With DFT (r2SCAN), we obtain for CuNiO₂ [R-3m, #166] a net moment of 0.2 μB/atom.
With DFT (r2SCAN), we obtain for the HfAs₂O₅ (101) surface [Pbcn, #60] a surface energy of 0.5 J/m2.
Calculations on Ca₃Al₂Ge₂ [Immm, #71] with DFT (r2SCAN) yield a calculated band gap of 0.0 eV.
Calculations on the ZrRe₂ (11-20) surface [R-3m, #166] with DFT (r2SCAN) yield a work function of 4.3 eV.
Calculations on Li₂(NH₃)Te [C2/m, #12] with G0W0 with spin-orbit coupling yield a calculated band gap of 3.9 eV.
Calculations on NaLi₂Sb [Fm-3m, #225] with evGW0 from r²SCAN yield a least direct gap by evGW0 of 3.09 eV.
Calculations on La2NiN [Cmcm] with DFT (r2SCAN) yield a net moment of 0.0 μB/atom.
Calculations on La₄₇MgNi₁₅C [Cm, #8] with DFT (r2SCAN) yield a volume of 30 Å³/atom.
Calculations on the YIrZn (001) surface [Pnma, #62] with DFT (r2SCAN) yield a work function of 3.0 eV.
With r²SCAN+rVV10, we obtain for GeSi₇C₈ [F-43m, #216] a mean surface energy of the equilibrium shape of 3.43 J/m², a flatness of the equilibrium shape of 1, an elongation of the equilibrium shape of 1, a sphericity of the equilibrium shape of 0.94 and a formation energy of a 5 nm particle of 0.051 eV per atom.
Calculations on Zn₃ScN₃ [P6₃/mmc, #194] with DFT (r2SCAN) yield a density of 5.90 g/cm³, an energy above competing phases of -9 meV/atom and a cohesive energy of 3.91 eV/atom.
With DFT (r2SCAN), we obtain for Pt₂CoAl [P4/mmm, #123] an energy of formation of -0.7 eV/atom.
Calculations on CrVO4 [Cmmm] with DFT (r2SCAN) yield a density of 4.82 g/cm³, an energy above competing phases of 69 meV/atom, a cohesive energy of 5.68 eV/atom and a states at Fermi level of 0.33 per eV per atom.
With DFT (r2SCAN), we obtain for the (10-11) surface of CrSn6Ge6Te13 [R3] a surface energy of 0.2 J/m2.
With DFT (PBEsol), we obtain for the (201) surface of Cu5S3 [C2/m] a surface energy of 0.3 J/m2.
With DFT (r2SCAN), we obtain for the (10-11) surface of Ag8HfNb7O24 [R3] a surface energy of 0.8 J/m2.